Calculated properties

* Rb3NaCe2Se6 in C2/m: r2SCAN+rVV10 closest Ce–Se contact distance 2.87 Å, closest Na–Se contact distance 3.04 Å, closest Rb–Se contact distance 3.33 Å
* tetragonal FeHfO$_6$Sb in P4$_2$nm: r2SCAN+U closest Sb–O contact distance 1.98 Å, closest Fe–O contact distance 2.03 Å, closest Hf–O contact distance 2.06 Å